Computed values

Ge(001)-(2×1):Cl, reaction AsH3(g) + Cl* → AsH2* + HCl(g) (exchange with a surface group; the two bonds swap partners) at a surface Ge atom, 2.56 nm² cell / HSE06-D3(BJ)//r2SCAN+rVV10 (remark: not checked against measurements) / adsorption energy before reaction (negative if bound) -0.20 eV / reaction energy ΔE, separated reactants → separated products -0.22 eV / energy of reaction from isolated reactants to adsorbed products, before any product desorbs -0.30 eV / energy cost of desorbing the gaseous product from the surface 0.08 eV
Si(110) with a single hydrogen atom chemisorbed on each first-layer silicon atom, etch step Br2(g) → Br (held as an anion, near the surface but with no covalent bond to it) + Br (on the site's own Si and its neighbour Si), with the surface's Si-Si (the named bond) parted (the first reaction of Br2 near the Si-Si chain bond of (*Si)(*SiH)SiBr2; once the site has reacted with 1 HBr), 1.25 nm² cell / r2SCAN+rVV10 (remark: not checked against measurements) / reactant adsorption energy (negative if bound) -0.39 eV / energy change on forming the product from the separated reactants -0.17 eV
H-terminated InN(0001), reaction Ga(C2H5)3(g) + H* → Ga(C2H5)2* + C2H6(g) (exchange with a surface group; the molecule's C atom bonds to the surface group's H atom, and the rest of the molecule stays on the surface) at a surface In atom, H on three top atoms in four, 1.30 nm² cell / RPBE//r2SCAN+rVV10 (remark: not checked against measurements) / adsorption energy before reaction (negative if bound) 0.06 eV / reaction energy ΔE, separated reactants → separated products -1.08 eV / energy of reaction from isolated reactants to adsorbed products, before any product desorbs -0.94 eV / energy cost of desorbing the gaseous product from the surface -0.14 eV
α-cristobalite SiO2(101) surface with 4.9 single silanol groups/nm², reaction O-Mg(C5H5)* + N2H4 → O-Mg(NHNH2)* + CpH (co-reactant's ligand exchange; following O-H* + MgCp2 → O-Mg(C5H5)* + CpH; the grafted Mg is bonded to one O and one OH of the surface), 1.63 nm² cell / HSE06-D3(BJ)//r2SCAN+rVV10 (remark: not checked against measurements) / reactant adsorption energy (negative if bound) -1.06 eV / ΔE_rxn (separated reactants → separated products, best site found) 1.20 eV
hydroxylated rutile SnO2(110), with 4.7 terminal OH and 4.7 bridging OH per nm², reaction OH* + EtOH → OEt* + H2O (surface group's replacement), 1.29 nm² cell / rev-vdW-DF2//r2SCAN+rVV10 (remark: not checked against measurements; sensitive to the slab's thickness) / adsorption energy before reaction (negative if bound) -0.70 eV / reaction energy ΔE, separated reactants → separated products 0.07 eV / reaction energy ΔE, separated reactants → separated products, at the most favorable site found -0.05 eV / energy of reaction from isolated reactants to adsorbed products, before any product desorbs -0.45 eV / energy cost of desorbing the gaseous product from the surface 0.52 eV
β-Si3N4(0001) surface with 6.0 NH2/nm² and 6.0 NH/nm², reaction N-H* + AlMe2Cl → N-AlMe2* + HCl (first ligand exchange), 1.50 nm² cell / HSE06-D3(BJ)//r2SCAN+rVV10 (remark: not checked against measurements) / reactant adsorption energy (negative if bound) -1.90 eV / overall reaction energy ΔE (isolated reactants → isolated products) 0.18 eV / ΔE_rxn (separated reactants → separated products, best site found) 0.05 eV / E(adsorbed products before desorption) − E(separated reactants) -0.12 eV / ΔE for desorption of the volatile product 0.30 eV
3C-SiC(001)-2×1, otherwise covered with H, reaction PH3(g) → PH2* + H* (dissociative adsorption) at the two atoms of one dimer (bare Si and bare Si), 1.52 nm² cell / RPBE//r2SCAN+rVV10 (remark: not checked against measurements) / adsorption energy before reaction (negative if bound) -0.49 eV / E(product) − E(separated reactants) -2.41 eV
clean r-TiO2(110), reaction H2S → SH* + H* (dissociative adsorption), 1.15 nm² cell / RPBE//r2SCAN+rVV10 (remark: not checked against measurements; sensitive to the slab's thickness) / adsorption energy before reaction (negative if bound) -0.12 eV / E(product) − E(separated reactants) -0.22 eV